Calculated properties

According to DFT (PBE), tetragonal Sr2Cu3O4Br2 (I4/mmm) has a density of states N(E) averaged over approximately EF ± 0.4 eV of 0.250 states/eV per atom, a spin polarisation near the Fermi level of 10.84 % and a maximum local spin moment of 0.484 μB.
According to DFT (PBE), trigonal NbMoN2 (P-3m1) (P-3m1 order with 25% unlike pairs) has a density of states N(E) averaged over approximately EF ± 0.4 eV of 0.407 states/eV per atom.
According to DFT-LDA, VTaGe4 (Pmc21) has a density of states N(E) averaged over approximately EF ± 0.4 eV of 0.583 states/eV per atom.
At the DFT (PBE) level, trigonal CdCo5O6 (P3m1) (at 8 GPa) shows a density of states N(E) averaged over approximately EF ± 0.4 eV of 0.797 states/eV per atom, a spin polarisation near the Fermi level of -58.20 % and a maximum local spin moment of 2.475 μB.
According to DFT (PBE), Hf2ZrNbO8 (Amm2) (+1.5% uniaxial strain along [100], other dimensions held) (remark: doubtful) has a density of states N(E) averaged over approximately EF ± 0.4 eV of 0.301 states/eV per atom.
At the DFT (PBEsol) level, Ru4IrCu3Al6 (Amm2) (+1% biaxial strain in the (001) plane) shows a density of states N(E) averaged over approximately EF ± 0.4 eV of 0.511 states/eV per atom, an elastic strain energy of 2.953 meV/atom and an avg. in-plane stress (+ = tension) of 3.551 GPa.
According to DFT-LDA, monoclinic NbMoO4 (C2/m) (-2.4% biaxial strain in the (010) plane) has a density of states N(E) averaged over approximately EF ± 0.4 eV of 0.254 states/eV per atom.
At the r2SCAN meta-GGA level, monoclinic In3B5As8 (Pm) shows a density of states N(E) averaged over approximately EF ± 0.4 eV of 0.232 states/eV per atom.
At the revPBE level, orthorhombic MnCo2NiAl4 (Cmmm) (Cmmm order with 71% unlike pairs) shows a density of states N(E) averaged over approximately EF ± 0.4 eV of 0.538 states/eV per atom, a spin polarisation near the Fermi level of -23.41 % and a maximum local spin moment of 1.365 μB.
At the DFT (PBE) level, cubic CoSe2 (Pa-3) shows a density of states N(E) averaged over approximately EF ± 0.4 eV of 0.721 states/eV per atom.
According to LDA (VWN), hexagonal Zr3AlC2 (P63/mmc) (on the lattice of Ta3AlC2) has a density of states N(E) averaged over approximately EF ± 0.4 eV of 0.417 states/eV per atom.
According to SCAN, hexagonal Ti4CP2 (P-62m) has a density of states N(E) averaged over approximately EF ± 0.4 eV of 0.595 states/eV per atom.